DFT results

| Crystal | Space group | System | Theory | Remark | Result | experimental value |
|---|---|---|---|---|---|---|
| orthorhombic Co1 Hf4 Ru3 | Pmmm | +1% biaxial strain in (001), no Poisson relaxation | DFT (PBEsol) | - | mean distance to the closest neighbouring atom 2.751 Å; shortest Co–X distance (X in the first shell) 2.730 Å; longest Co bond length in the first coordination shell 2.785 Å | - |
| SnNb2O6 | C2/c | -3.6% uniaxial strain along [100] | r2SCAN meta-GGA | - | longest O bond length in the first coordination shell 2.233 Å; mean strain normal to the load axis 0.941 % | - |
| triclinic C$_{4}$H$_{24}$Cl$_{2}$N$_{8}$NiO$_{8}$Se$_{4}$ | P$\bar{1}$ | - | r2SCAN+rVV10 | - | electron band mass 1.76 m_e | - |
| tetragonal Al4 Au3 Ge1 La2 | P$\bar{4}$m2 | -3% uniaxial deformation along [100] | r2SCAN+SOC | - | average volume per atom 20.3 A^3/atom | - |
| rhombohedral Ge1 Sb3 | R$\bar{3}$m | - | SCAN+rVV10 | - | E$_{f}$ 0.10 eV/atom | - |
| HfIr5Sn4 | P4/mmm | - | DFT (PBEsol) | - | E$_{f}$ -0.17 eV/atom | - |
| trigonal Hg2 Pb1 S3 | P$\bar{3}$m1 | - | DFT-LDA | doubtful: it includes the strain energy of another functional's geometry | E$_{f}$ -0.29 eV/atom | - |
| AlB4N5 | Imm2 | - | GFN1-xTB (tight binding) | doubtful | orientationally averaged effective hole mass (harmonic average) 1.630 m_e | - |
| tetragonal Cu2 Ge1 Mn1 S4 | I$\bar{4}$2m | - | optB86b-vdW | - | magnetic moment 0.63 Bohr magnetons per atom | - |
| cubic Ag3 Cr1 Se4 | P$\bar{4}$3m | - | DFT (PBEsol) | - | DOS near E$_{F}$ (about ±0.2 eV) 0.482 states/eV per atom; spin polarization around the Fermi energy 65.41 %; largest local magnetic moment (spin contribution) 1.537 μ_B | - |
| HfFe4Al8 | I4/mmm | at 7.5 GPa | DFT (PBEsol) | - | magnetic moment 0.33 Bohr magnetons per atom | - |
| orthorhombic Ag1 Cu4 Pt3 | Pmm2 | - | optB88-vdW | - | DOS near E$_{F}$ (about ±0.2 eV) 0.472 states/eV per atom | - |
| monoclinic Al2 Cu1 I1 S3 | Cm | +3% uniaxial deformation along [100] | HSE06 hybrid DFT | - | theoretical minimum vertical band gap 2.835 eV; energy relative to the unstrained structure 4.791 meV per atom; uniaxial tensile stress (negative in compression) 2.241 GPa | - |
| stannite-type Cu$_{2}$CdGeTe$_{4}$ | - | - | r2SCAN meta-GGA | - | lattice parameter along the a axis 6.183 Å; lattice constant c 12.00 Å; calculated density 5.957 g cm⁻³; mean distance to the closest neighbouring atom 2.614 Å; shortest Cd–X distance (X in the first shell) 2.841 Å; longest Cd bond length in the first coordination shell 2.841 Å | a = 6.114 Å (tetragonal, XRD), density = 6.12 g/cm³ (stannite, 300 K, X-ray) |
| hexagonal Ni1 Pb1 Y1 | P6$_{3}$/mmc | - | DFT-LDA | - | DOS near E$_{F}$ (about ±0.2 eV) 0.583 states/eV per atom | - |
| orthorhombic Co1 Ta1 Te5 | Cmcm | - | HSE06 hybrid DFT | doubtful: it includes the strain energy of another functional's geometry | E$_{f}$ -0.28 eV/atom | - |
| tetragonal urea (CH$_{4}$N$_{2}$O) | - | at 2 GPa | HSE06+D3 | - | electron band mass 0.78 m_e | - |
| Mn2RuSn | F-43m | spins parallel | DFT (PBEsol) | - | magnetic moment 1.64 Bohr magnetons per atom | - |
| trigonal Pt3 S5 Se5 Sn2 | P3m1 | at 8 GPa | DFT-LDA | - | DOS near E$_{F}$ (about ±0.4 eV) 0.199 states/eV per atom | - |
| Mg3ZnV2O8 | R-3m | -2.4% uniaxial strain along [0001] | HSE06 hybrid DFT | - | largest local magnetic moment (spin contribution) 1.091 μ_B | - |
| orthorhombic Hf1 Pt4 Sb4 Ti2 | Ama2 | - | PET-OMat-S (machine-learned potential) | - | bulk modulus B$_{0}$ 114 GPa | - |
| monoclinic Ag1 Al1 S1 Te1 | C2 | atomic ordering with I212121 symmetry | r2SCAN meta-GGA | - | lattice parameter along the a axis 8.613 Å; lattice constant b 11.06 Å; lattice constant c 5.894 Å; calculated density 4.777 g cm⁻³; mean distance to the closest neighbouring atom 2.450 Å | - |
| rhombohedral Al1 Co6 | R$\bar{3}$ | - | r2SCAN meta-GGA | - | average volume per atom 11.3 A^3/atom | - |
| orthorhombic As4 Bi5 Te1 | Immm | - | r2SCAN meta-GGA | - | average volume per atom 28.4 A^3/atom | - |
| monoclinic Bi1 Li5 O5 | C2/m | - | r2SCAN meta-GGA | - | orientationally averaged effective hole mass (harmonic average) 1.167 m_e | - |
| trigonal F6 Li1 Rb1 Sn1 | P312 | - | DFT (PBEsol) | - | electron band mass 0.79 m_e | - |
| pyrochlore Lu$_{2}$Zr$_{2}$O$_{7}$ | - | - | HSE06 hybrid DFT | - | theoretical minimum vertical band gap 3.969 eV | - |
| tetragonal Cu1 Hf1 Ti1 | P4/nmm | - | r2SCAN meta-GGA | - | lattice parameter along the a axis 3.066 Å; lattice constant c 10.73 Å; calculated density 9.545 g cm⁻³; mean distance to the closest neighbouring atom 2.724 Å; shortest Hf–X distance (X in the first shell) 2.860 Å; longest Hf bond length in the first coordination shell 3.400 Å | - |
| tetragonal Ce1 Ni1 Si1 | I4$_{1}$md | - | DFT (PBEsol) | - | DOS near E$_{F}$ (about ±0.2 eV) 1.481 states/eV per atom; shear modulus (VRH average) 28.22 GPa; VRH Young's modulus 78.31 GPa; elastic stiffness c11 137.6 GPa; elastic stiffness c12 99.21 GPa; elastic stiffness c13 101.4 GPa | - |
| NaCdI3 | R-3 | - | DFT-LDA | - | theoretical energy gap 2.03 eV | - |
| triclinic Al1 Ga1 K2 Se4 | P1 | - | r2SCAN-L | doubtful: it includes the strain energy of another functional's geometry | E$_{f}$ -1.15 eV/atom | - |
| monoclinic C12 F8 N4 O2 | C2/m | - | HSE06+D3(BJ) | - | average volume per atom 12.3 A^3/atom | - |